First-principles data

BCl₃ adsorbed on the Rh(211) surface; detailed balance with unit sticking on r2SCAN+rVV10//rev-vdW-DF2 (remark: the same calculation in rev-vdW-DF2 missed its lab check on binding energies; the slab's lower magnetic state isn't used); common logarithm of the desorption rate coefficient k_des in s⁻¹ at 200 °C: -6.1; common logarithm of the desorption rate coefficient k_des in s⁻¹ at 300 °C: -2.3; common logarithm of the desorption rate coefficient k_des in s⁻¹ at 400 °C: 0.4
Co(CO)₄ adsorbed on the Co(0001) surface; detailed balance with unit sticking on rev-vdW-DF2 (remark: this method missed its lab check on binding energies; a ligand is bound by another atom than usual); common logarithm of the desorption rate coefficient k_des in s⁻¹ at 200 °C: -18.9; common logarithm of the desorption rate coefficient k_des in s⁻¹ at 300 °C: -12.1; common logarithm of the desorption rate coefficient k_des in s⁻¹ at 400 °C: -7.4
SiCl₃N(CH₃)₂/NiSi(111) with mixed Ni/Si termination; detailed balance with unit sticking on r2SCAN+rVV10//rev-vdW-DF2 (remark: the same calculation in rev-vdW-DF2 missed its lab check on binding energies); common logarithm of the desorption rate coefficient k_des in s⁻¹ at 200 °C: 10.1; common logarithm of the desorption rate coefficient k_des in s⁻¹ at 300 °C: 11.5; common logarithm of the desorption rate coefficient k_des in s⁻¹ at 400 °C: 12.5
Si₃H₈ adspecies on the Si termination of tetragonal MoSi₂(112); detailed balance with unit sticking on rev-vdW-DF2 (remark: this method missed its lab check on binding energies); common logarithm of the desorption rate coefficient k_des in s⁻¹ at 200 °C: 11.2; common logarithm of the desorption rate coefficient k_des in s⁻¹ at 300 °C: 12.0; common logarithm of the desorption rate coefficient k_des in s⁻¹ at 400 °C: 12.6
WOF₃ adsorbed on the W(110) surface; detailed balance with unit sticking on optB88-vdW//rev-vdW-DF2 (remark: the same calculation in rev-vdW-DF2 missed its lab check on binding energies); common logarithm of the desorption rate coefficient k_des in s⁻¹ at 200 °C: -29.0; common logarithm of the desorption rate coefficient k_des in s⁻¹ at 300 °C: -20.6; common logarithm of the desorption rate coefficient k_des in s⁻¹ at 400 °C: -14.8
SiF₂(CH₃)₂ adsorbed on the Ru(0001) surface; detailed balance with unit sticking on r2SCAN+rVV10//rev-vdW-DF2 (remark: the same calculation in rev-vdW-DF2 missed its lab check on binding energies); common logarithm of the desorption rate coefficient k_des in s⁻¹ at 200 °C: 10.2; common logarithm of the desorption rate coefficient k_des in s⁻¹ at 300 °C: 11.1; common logarithm of the desorption rate coefficient k_des in s⁻¹ at 400 °C: 11.7
TiF₄* on Si-terminated TiSi₂(021) (C49 phase, cell with a < c < b); detailed balance with unit sticking on rev-vdW-DF2 (remark: this method missed its lab check on binding energies); common logarithm of the desorption rate coefficient k_des in s⁻¹ at 200 °C: 12.7; common logarithm of the desorption rate coefficient k_des in s⁻¹ at 300 °C: 13.0; common logarithm of the desorption rate coefficient k_des in s⁻¹ at 400 °C: 13.2
N₂ adsorbed on the Mo(110) surface; detailed balance with unit sticking on optB88-vdW//rev-vdW-DF2 (remark: the same calculation in rev-vdW-DF2 missed its lab check on binding energies); common logarithm of the desorption rate coefficient k_des in s⁻¹ at 200 °C: 0.6; common logarithm of the desorption rate coefficient k_des in s⁻¹ at 300 °C: 3.3; common logarithm of the desorption rate coefficient k_des in s⁻¹ at 400 °C: 5.2